{"compound": "Co2 Sc1 Zn3", "space_group": "Cmmm, #65", "method": "r²SCAN", "atomic volume [Å^3/atom]": 14}
{"compound": "Al2 Hf3 Ir1 Zr3", "space_group": "P-62m, #189", "method": "r²SCAN", "signed distance to the hull of all other phases (positive above) [meV/atom]": 23, "density of states at the Fermi energy [per eV per atom]": 1.02}